DFT results

formula; system; method; remark; result
amorphous gallium zinc oxide with an atomic Ga:Zn ratio of 1:1; "Zn atom (bonded to 4 O; to 5 O without the defect; 2.87 Å from the defect) at interstitial H (charge +1; as a hydroxyl; nearest metals Ga at 2.4 Å, Zn at 2.6 Å, Ga at 2.7 Å, Zn at 2.9 Å and Ga at 3.1 Å)"; HSE06 on r2SCAN geometries; "such values missed their lab check; a learned potential made the glass; the sign means little, as η is near 1"; ⁶⁷Zn quadrupolar coupling constant C_Q -23.5 MHz
amorphous indium zinc oxide with an atomic In:Zn ratio of 1:5; "Zn atom (bonded to 4 O; 3.41 Å from the defect) at an O vacancy with one H 2.6 Å away (charge +1; as H on metal; the missing O was bonded to 1 In and 3 Zn; the metals nearest to the vacant site are Zn at 2.4 Å, Zn at 2.6 Å, Zn at 2.7 Å, In at 2.9 Å and Zn at 3.1 Å)"; r2SCAN; "such values missed their lab check; a learned potential made the glass; includes a lasting rearrangement of the glass; the sign means little, as η is near 1"; "⁶⁷Zn quadrupolar coupling constant C_Q 16.3 MHz; EFG asymmetry parameter η 1"